Calculations on thermal (plasma-free) ALD of Rh on Rh(100), Rh(CH2CHCH2)(CO)2 + HCOOH chemistry (doses: 10 Pa for 2 s then 100 Pa for 10 s, with 5 s purges) with a mean-field microkinetic model on rev-vdW-DF2 (worse than guessing on published processes) (remark: this model missed its lab check; the model has no sink for the precursor's carbon, so any that stays limits growth; saturation is unsure, as dense layers rebuild the surface; self-limited growth, with solid C favoured) yield a net number of Rh atoms deposited per unit area per cycle at 300 °C of 0.28 atoms/nm².